- Ti2PBr (space group P-6m2), (11-20) facet, 8.4 Å film: GGA-PBE average nearest-neighbour interatomic distance 2.453 Å, separation of the film's two opposite outermost atomic planes 8.785 Å, shortest interatomic distance 2.392 Å
- rock salt TlI, (001) facet, 7.1 Å film: GGA-PBE average nearest-neighbour interatomic distance 3.326 Å, separation of the film's two opposite outermost atomic planes 3.343 Å, shortest interatomic distance 3.326 Å